## K2Cs3P4 in C2/m
DFT-HSE06 results
calculated band gap: 0.60 eV

## Ti3PbBa4O12 in Im-3m
DFT-HSE06 results
calculated band gap: 2.93 eV